First-principles data

C<sub>7</sub>H<sub>6</sub>MnN<sub>4</sub>O<sub>2</sub> (No. 14) was studied in r2SCAN+rVV10, where its mean Bader charge (Mn) equals 1.57 e, its mean Bader charge (C) equals 0.27 e, its mean Bader charge (O) equals -1.30 e, its mean Bader charge (N) equals -0.51 e and its mean Bader charge (H) equals 0.20 e.